{"compound": "1T-titanium ditelluride", "system": "under uniaxial strain of +1% in the [1-100] direction", "method": "HSE06+D3(BJ)", "softest optical mode frequency at q = 0 (negative if unstable) [1/cm]": 113.2}
{"compound": "Cd3ZnIn2", "space_group": "P4/mmm, tetragonal", "method": "HSE06", "mean density of states in a window of roughly ±0.2 eV centred on EF [states/eV per atom]": 0.309}
{"compound": "V3PtN", "space_group": "Pm-3m, cubic", "method": "GGA-PBEsol", "bulk modulus K [GPa]": 273}
{"compound": "scheelite-type zirconium germanate", "method": "GGA-PBEsol", "single-crystal elastic constant C33 [GPa]": 323.8, "single-crystal elastic constant C44 [GPa]": 75.16, "ν_VRH": 0.319, "speed of sound (longitudinal, polycrystalline) [km s⁻¹]": 7.561, "transverse sound velocity vt of the polycrystalline aggregate [km s⁻¹]": 3.899, "elastic-constant Debye temperature TD [K]": 595.3}